crystal & case & functional & remark & result \\
\hline
α-cristobalite SiO2(101) with 4.9 single silanols per nm² & reaction O-H* + SiMe3Cl + NH3 → O-SiMe3* + NH3·HCl (first ligand exchange), 1.63 nm² cell & RPBE//r²SCAN+rVV10 & r2SCAN+rVV10 missed its lab check on barriers; a higher saddle may lie on the way; the saddle covers only a later part of the step & barrier height with respect to the start of the path 1.41 eV; E$_{TS}$ relative to separated reactants 0.99 eV; reverse activation energy from the adsorbed products 1.28 eV \\
H/Si(001)-(2×1), H-covered everywhere but the reaction site & reaction GeH3* → GeH* + H2(g) (elimination from an adsorbed fragment; the group's H leaves with one of its own H atoms) at the two atoms of one dimer (Si-GeH3 and Si-H), A = 2.36 nm² per surface cell & r²SCAN+rVV10 & not checked against measurements; a higher saddle may lie on the way; the surface rearranged as it relaxed & energy barrier 1.71 eV; reverse activation energy from the adsorbed products 0.30 eV \\
β-Si3N4(0001) with 6.0 Si-H and 6.0 NH per nm² & reaction Si-H* + SiMe3(NMe2) → Si-SiMe3* + HNMe2 (SiMe3(NMe2) = (dimethylamino)trimethylsilane), 1.50 nm² cell & r²SCAN+rVV10 & this method missed its lab check on barriers & ΔE‡ (from the adsorbed state) 2.38 eV; E$_{TS}$ relative to the separated reactants 1.81 eV \\
Si0.5Ge0.5(100)-(2×1), with one H on each dimer atom & reaction Si-H* + AlMe2(OiPr) → Si-AlMe(OiPr)* + CH4 (ligand exchange on a hydrogen-ended surface), 1.22 nm² cell & ωB97M-V//r²SCAN+rVV10 & not checked against measurements; one random arrangement of the alloy & transition-state energy relative to the adsorbed state 1.51 eV; E$_{TS}$ relative to separated reactants 0.84 eV; reverse activation energy from the adsorbed products 1.86 eV; effective energy barrier including the desorption step (largest climb from any state to any later state) 1.51 eV \\
fluorinated α-Al2O3(0001), with 15.3 bridging F per nm² & etch step *AlF3 + HF(g) → *AlF3-F + H (on 1 O) (HF splitting its H-F bond), simulation cell of 1.37 nm² & RPBE//r²SCAN+rVV10 & not checked against measurements; a lower path may exist; a surface atom is also pulled from its site & intrinsic activation barrier (referenced to the adsorbed reactants) 4.35 eV; TS energy relative to isolated reactants 4.37 eV \\